Calculated properties

## Al6BAs7 (R3m), Si substituting for B, 1 in 4
DFT (PBEsol) results
substitution energy: -1.29 eV

## Ag2ZnSnS2Te2 (Fmm2), neutral Sn-on-Te antisite, 32-atom cell
CAM-B3LYP results
computed largest gap near EF: 2.908 eV
computed HOMO-LUMO gap: 2.908 eV

## (101)-oriented Cs2TeCl4I2 surface (#139), 6.3-Å-thick slab
HSE06 hybrid DFT results
computed band gap: 3.01 eV

## GaIn5P3As3 (#6), neutral Ga_In (site 5 of 5), pure-element reservoirs, 24-atom supercell
HSE06 hybrid DFT results
remark: doubtful: it includes the strain energy of another functional's geometry
defect formation enthalpy ΔHf: -0.04 eV